Computed values

gas-phase reaction Hf(CH3O)3Cp + Si(OH)(CH3)(OSiH3)2 → Hf(OSi(CH3)(OSiH3)2)(CH3O)3 + CpH, second reactant: a molecular model of a silanol beside a methyl; surface modeled: a low-k organosilicate by ωB97X-D3(BJ) → length of the reacting Hf–C bond in the first reactant 2.51 Å, Mayer bond order (MBO) of the reactive Hf–C bond in the first reactant 1.56, q_Hirshfeld(Hf) in the first reactant 0.73 e, second reactant's reacting H–O bond length 0.96 Å, MBO(H–O) for the reacting bond in the second reactant 0.93
Ge(100)-(2×1), with one OH and one H on each dimer, and every OH on the same side of the row, band of the N-C stretch of CH3 bonded to N (mixed with the skeletal bend at Hf bonded to three N and O; N-C stretch of CH2 bonded to C and N; the higher in wavenumber of 2 such; 3 modes per cell) at the reacting site after the step O-H* + Hf(NEtMe)4 → O-Hf(NEtMe)3* + HNEtMe, 1.3 nm² cell by PBEsol (remark: the product may have lower forms) → average bond length for the stretching mode 1.450 Å
Ca-alloyed SrZrO₃ perovskite with 4 Ca on the Sr sublattice per 8 formula units, one quasi-random cell, stress-free, space group Pm, pseudocubic axes a ≤ b ≤ c, single domain at 0 K and fixed strain by PBEsol (remark: the same calculation in r2SCAN+rVV10 missed its lab check; the perovskite cell's tilts and polarity may come from its cation order; the cell is polar, so this may be a frozen ferroelectric's response) → orientationally averaged static dielectric constant 39.3, static κ along the a axis 49.4, ε_b(0) 37.1, static dielectric tensor component ε_cc 31.3
wurtzite ZnO with Mg on 50% of the cation sites, stress-free, one quasi-random Zn24Mg24O48 cell, lowest unconstrained path found for polarization reversal in 48 formula units by HSE06 on r2SCAN+rVV10 geometries (remark: not checked against measurements; its saddle is one of uniform reversal) → polarisation switching barrier 45.2 meV per formula unit
Nb(cyclo[CCHCHCHCH]) adsorbed on Si-terminated NbSi2(10-12) by r2SCAN+rVV10//rev-vdW-DF2 (remark: the same calculation in rev-vdW-DF2 missed its lab check) → E_form (ref. Nb(s), CH₄(g), H₂(g)) 4.38 eV
non-polar orthorhombic HfO₂ (space group Pbcn) doped with 6.25 cat.% Al and charge-balanced by oxygen vacancies on 1.56% of oxygen sites, on a (111) polar-phase template at +3% epitaxial strain, in its own energetically favored orientation, one Hf₃₀Al₂O₆₃ quasirandom configuration by r2SCAN+rVV10 (remark: not checked against measurements) → energy relative to the monoclinic film 49.9 meV per formula unit
Ir (Fm3̄m, no. 225), (211) face by RPBE//rev-vdW-DF2 (remark: not checked against measurements) → work function Φ 5.10 eV; vs observed: Ir (fcc, Fm-3m): work function = 5.3 eV (polycrystal)
SiC (P63mc), Tl on Si's site at the quadruple Shockley stacking fault (4,4) on (0001), 4H polytype, Zhdanov numbers counted towards the Si face, charge -1 by r2SCAN (VASP) → QTAIM charge of Tl in the site adjacent to the fault plane 0.8 e, d_min(Tl–C) at the site closest to the fault plane 2.163 Å, Tl off-site displacement (site nearest the fault plane) 0.00 Å, Q_Bader(Tl), far from the fault 0.8 e, shortest nearest-neighbour distance d(Tl–C) at a site remote from the fault 2.163 Å, off-center displacement of Tl far from the fault 0.01 Å
δ-ZnCl2(100), top Zn atom (originally bonded to 4 Cl) carrying 1 NMe3, 1.82 nm² cell by r2SCAN+rVV10 → net Bader charge on the Zn atom 1.22 e, sum of the Bader charges of the ligands 0.14 e, distance the Zn atom is displaced outwards 0.69 Å, shortest Zn–surface bond length 2.33 Å, remaining back-bond count of the Zn atom to the surface 4
gaseous V(SiH3)3⁻, quartet, anion of: tris(silyl)vanadium by ωB97X-D3(BJ) → zero-point vibrational energy (ZPVE) 1.891 eV
[AgCl₂]⁻(aq), linear coordination, spin singlet by B3LYP-D4/C-PCM with no outer waters → zero-point energy 4.2 kJ/mol, harmonic frequency ω of the symmetric stretching vibration of the bonds around Ag 238 cm^-1, coordination number of Ag 2
a-InGaO_x (In:Ga = 1:2) by r²SCAN (remark: a learned potential made the glass) → mean q_Bader(In) 1.97 e, mean q_Bader(Ga) 1.96 e, mean q_Bader(O) -1.31 e
In-doped zinc-blende Al₀.₆₇Sc₀.₃₃N (8.33% of cations replaced), fully relaxed, single Al₂₈Sc₁₆In₄N₄₈ SQS by r2SCAN+rVV10 → CN_eff(N) 3.8, mean bond distance of N to its bonded neighbours 1.967 Å
Si(110) with adsorbed H covering the rest of the surface, band of the Si-H stretch of SiH bonded to three Si (one mode per cell) at the reacting site before the step SiH2Cl2(g) → SiHCl2* + H* (at two bonded surface atoms (bare Ge and bare Ge)), cell area 1.3 nm² by rev-vdW-DF2 → average bond length for the stretching mode 1.509 Å
gas-phase reaction Sr(NEtMe)2 → Sr(NHMe)(NEtMe) + C2H4 by CCSD(T)//PBE0-D3(BJ) (remark: not checked against measurements) → reaction enthalpy at 298 K 87.4 kJ/mol
gaseous Bi(NMe2), name: (dimethylamido)bismuth by ωB97M-V//ωB97X-D3(BJ) (remark: not checked against measurements; a ground state's spin is unsure) → first adiabatic ionization energy 6.89 eV, vertical electron affinity (VEA) 0.96 eV, adiabatic electron affinity (AEA) 1.12 eV
gaseous MgMe(NH2), name: amido(methyl)magnesium by ωB97M-V//ωB97X-D3(BJ) → N 2p weight in the hole orbital created by vertical ionization 98 %, root-mean-square orbital radius r_rms of the electron removed by vertical ionization 1.1 Å
Si-terminated HfSi(210) slab with SiHBr₃ adsorbed (bulk axes b < c < a) by rev-vdW-DF2 (remark: this method missed its lab check on binding energies; some starts fell apart, so it may be short-lived) → Gibbs adsorption energy within the harmonic approximation at 200 °C and 10 Pa -0.79 eV, Gibbs adsorption energy within the harmonic approximation at 300 °C and 10 Pa -0.53 eV, Gibbs adsorption energy within the harmonic approximation at 400 °C and 10 Pa -0.27 eV
ZB GaAs, Asᵢ, charge 0, spin 1/2, about Cs symmetry, nucleus: As with 4 Ga at 2.44 to 2.48 Å, 3.24 Å from the atom with the most spin, mean of 2 alike by HSE06 (remark: the isotropic part lacks core polarization; in a test radical the isotropic part was over 25% off the all-electron value) → ⁷⁵As isotropic hfcc 133 MHz, ⁷⁵As dipolar hyperfine coupling A_dip (A∥ = A_iso + 2A_dip) 10.8 MHz
Cu(111) (clean surface), Cl atom (bonded to Ta) of intact adsorbed TaCl5, adsorption density 1.14 nm⁻² by r2SCAN ΔSCF on r2SCAN+rVV10 geometries (remark: not checked against measurements) → initial-state part of the Cl 2p3/2 shift (relative to Cl bonded to Ta in gaseous TaCl5, 2.27 Å from its heavy neighbour, after adding the adsorbate-free surface's work function) -1.10 eV
the aqueous cleavage of the Si-N bond of Si(NH2)3-N(CH3)2 (a cluster model of SiCN) by acid hydrolysis with H3O⁺, 3 further explicit waters, etchant at 1 mol/L, associative path by ωB97M-V/C-PCM//B3LYP-D4 (remark: this method missed its lab check) → relative Gibbs energy of the post-reaction complex (25 °C, separated reactants as zero) -137.2 kJ/mol
isolated neutral Cu–Sb atom pair, spin-polarized (unrestricted), lowest state found by scalar-relativistic r2SCAN → net number of unpaired spins at a separation of 0.3 Å 2, net number of unpaired spins at a separation of 0.4 Å 2, net number of unpaired spins at a separation of 0.45 Å 0.00, net number of unpaired spins at a separation of 0.5 Å 0.00, net number of unpaired spins at a separation of 0.6 Å 0.00, net number of unpaired spins at a separation of 0.7 Å 0.00
amorphous SiO₂ with 4.1 OH/nm², reaction O-H* + O-ZrCl3* → (O)2ZrCl2* + HCl (later ligand exchange; following O-H* + ZrCl4 → O-ZrCl3* + HCl; the grafted Zr is bonded to one O and one OH of the surface), 1.45 nm² surface cell by transition-state theory on ωB97M-V//r2SCAN+rVV10 (remark: r2SCAN+rVV10 missed its lab check on barriers; a higher saddle may lie on the way; one patch of a glass that a learned potential made; the products lie above the transition state; the saddle may be that of another motion) → log₁₀ of the first-order rate constant for barrier crossing at 100 °C, in s⁻¹ 6.4, log₁₀ of the first-order rate constant for barrier crossing at 200 °C, in s⁻¹ 7.7, log₁₀ of the first-order rate constant for barrier crossing at 300 °C, in s⁻¹ 8.6, log₁₀ of the first-order rate constant for barrier crossing at 400 °C, in s⁻¹ 9.2
Os-Al compound Os₂Al₃ (I4/mmm, no. 139), exactly stoichiometric by PBEsol + transition-state theory with r2SCAN vibrations (remark: the same calculation in r2SCAN missed its lab check on diffusion in compounds; uses lower magnetic states in which it wasn't relaxed; a lower path may exist) → E_a(Al, ∥ c, 300 °C) for net transport, non-tracer 4.50 eV, log10 of the mass-transport (non-tracer) diffusion coefficient of Al along the c axis in cm²/s at 100 °C -60.9, log10 of the mass-transport (non-tracer) diffusion coefficient of Al along the c axis in cm²/s at 300 °C -39.7, log10 of the mass-transport (non-tracer) diffusion coefficient of Al along the c axis in cm²/s at 400 °C -33.8
a single Al adatom on Co(0001) by transition-state theory on r2SCAN+rVV10 with RPBE's prefactor (remark: this method missed its lab check on barriers) → hopping rate per path in the easiest direction at 25 °C 5.6e+09 s⁻¹, hopping rate per path in the easiest direction at 100 °C 1.8e+10 s⁻¹, hopping rate per path in the easiest direction at 250 °C 7.1e+10 s⁻¹
the gas-phase dissociation Ni(CO)2(NMe3)⁺ → Ni(CO)(NMe3) + CO⁺ by ωB97M-V//ωB97X-D3(BJ) (remark: not checked against measurements; the double hybrid and the other functionals disagree) → ΔE_diss(0 K) 9.12 eV
gas-phase electron–(CF₃)₂CHOH collision process yielding the CF₃CH(CF₂)OH⁺ fragment ion, a neutral F atom and 2 free electrons, parent molecule: hexafluoroisopropanol by PBE0-D3(BJ)//ωB97X-D3(BJ) → thermodynamic threshold (T = 0 K) 13.50 eV
atomic O adsorbed on W(110), with half a layer of O in threefold hollows (2×1), 0.88/nm² coverage by rev-vdW-DF2 (remark: not checked against measurements; a bond of the surface opens) → energy of adsorption, negative when adsorption is favorable -6.96 eV, E(adsorbate/surface) − E(surface) − ½E(O₂) -3.87 eV
MeOH adsorbed on bare rutile SnO2(110), coverage 0.78 per nm², intact by ωB97M-V//r2SCAN+rVV10 (remark: depends on the slab's thickness) → energy of adsorption, negative when adsorption is favorable -1.89 eV
CrB-type HfAl, r²SCAN meta-GGA geometry, axes labelled b, c, a from longest to shortest by r2SCAN + Boltzmann transport with a constant mean free path (remark: this method missed its lab check; so anisotropic that a polycrystal's value can lie far from the mean) → initial slope dρ_H/dB of the ordinary Hall resistivity for B ∥ a at 295 K (negative if electron-like) 12.3 ×10⁻¹⁰ m³/C, low-field ordinary Hall constant at 295 K for a field applied along the b direction (positive if hole-like) 1.22 ×10⁻¹⁰ m³/C, low-field ordinary R_H (295 K, H ∥ c) 2.04 ×10⁻¹⁰ m³/C, ordinary ⟨R_H⟩ (295 K, B → 0, orientation average) 5.18 ×10⁻¹⁰ m³/C
C₂H₂* → CHC* + H* step on the Ni-terminated δ-Ni₂Si(100) slab (axes b < a < c) by r2SCAN+rVV10//rev-vdW-DF2 (remark: the same calculation in rev-vdW-DF2 missed its lab check) → reaction barrier measured from the adsorbed reactant 1.11 eV, TS energy vs. gas-phase reactant -1.27 eV
tBuNH2 adsorbed on hydroxylated anatase TiO2(001), with 4.7 terminal OH per nm², coverage 0.78 per nm², intact by r2SCAN+rVV10 (remark: not checked against measurements; the real surface's reconstruction is left out; at best metastable, as a reacted form is lower in r2SCAN+rVV10) → energy of adsorption, negative when adsorption is favorable -1.18 eV